Computed values

Q: What does rVV10 give for trigonal Hf2 S6 Sn1 [P-3m1, No. 164] (under 0.5 GPa pressure)?
A: The computed band gap is 0.86 eV.

Task: estimate the DFT-PBEsol result for hexagonal Al3 Cu1 Pd2 Zr3 [P-62m, No. 189].
Answer: B0 142 GPa

Q: What does r2SCAN+D3(BJ) give for rhombohedral zirconium(IV) sulfide [R-3m, No. 166] (under biaxial strain of +1% in the (0001) plane)?
A: The relative change in the (0001) interplanar spacing is -0.532 %.

Q: What does r2SCAN+D3(BJ) give for triclinic Cd2 Mg2 S5 Se1 Zn2 [P1, No. 1] (remark: doubtful: it includes the strain energy of another functional's geometry)?
A: The heat of formation is -1.16 eV atom⁻¹.

Task: estimate the DFT-PBEsol result for monoclinic B1 Ga2 In1 Sb4 [Pm, No. 6] (under biaxial strain of +3% in the (001) plane).
Answer: strain energy per atom 15.90 meV/atom and mean biaxial stress (tension positive) 3.007 GPa

Task: estimate the revTPSS result for MgYIr2In2 [P-3m1].
Answer: heat of formation -0.37 eV atom⁻¹

Q: What does DFT-r2SCAN give for rhombohedral Au4 Ca1 P2 [R-3m, No. 166]?
A: The density is 11.09 g/cm³, the mean NN distance is 2.625 Å, the unit-cell parameter a is 4.424 Å, the cell length c is 23.59 Å and the average first-shell bond length around the Au site is 2.849 Å.

Q: What does DFT-r2SCAN give for cubic Ge1 N8 Si5 [F-43m, No. 216] (under uniaxial strain of +1.6% in the [111] direction)?
A: The lowest zone-center optical phonon frequency (negative if imaginary) is 289.1 cm^-1, the mean phonon thermal conductivity κph at a temperature of 300 K is 71.26 W/m-K, the basal-plane (⊥ c) lattice thermal conductivity at T = 300 K is 71.31 W/m-K, the c-axis lattice thermal conductivity at 300 K is 71.15 W/m-K and the average lattice thermal conductivity of the isotopically pure crystal at 300 K is 75.59 W/m-K.

Q: What does r2SCAN+D4 give for tetragonal Be1 Cd1 Se4 Zn2 [P-42m, No. 111]?
A: The static k value is 9.3.

Q: What does DFT-PBEsol give for cubic Rh1 Sc1 Zn4 [F-43m, No. 216] (under uniaxial strain of -1.2% in the [001] direction)?
A: The lowest zone-center optical phonon frequency (negative if imaginary) is 91.88 cm^-1.

Task: estimate the HISS result for tetragonal Ba4 O10 Zr3 [I4/mmm, No. 139] (remark: without LO-TO splitting).
Answer: highest-frequency Γ mode without LO–TO splitting 724 cm^-1

Task: estimate the MACE-MPA-0 (machine-learned potential) result for cubic As3 Bi1 In4 [P-43m, No. 215] (remark: without LO-TO splitting).
Answer: highest-frequency Γ mode without LO–TO splitting 192 cm^-1